First-principles data

Formula & System & Method & Remark & ¹⁷O C_Q [MHz] \\
\hline
a-InGaZnO$_4$ cooled at a rate of 270 × 10¹² K/s & O atom (bonded to 1 In, 1 Ga and 2 Zn; 3.23 Å from the defect) at interstitial H (charge +1; as a hydroxyl; nearest metals In at 2.4 Å, In at 2.6 Å, Zn at 2.8 Å, Zn at 2.8 Å and Ga at 2.8 Å) & LAK on r2SCAN geometries & such values missed their lab check; a learned potential made the glass & -2.49 \\